## Ta-doped β-Ga2O3 (C2/m, 2.5% of Ga sites substituted, 9.5×10²⁰ cm⁻³), ordered neutral dopants, site CN = 6 (O neighbors), undoped-host lattice (r2SCAN), w/o SOC
r²SCAN results
remark: not checked against measurements
mean energy of the minority-spin Ta d level in the conduction band (above the valence band edge): 5.15 eV
bottom of the minority-spin Ta d level in the conduction band (above the valence band edge): 4.93 eV
top of the minority-spin Ta d level in the conduction band (above the valence band edge): 5.43 eV
filling of the minority-spin Ta d level in the conduction band: 0.0 %
share on Ta of the minority-spin Ta d level in the conduction band: 64 %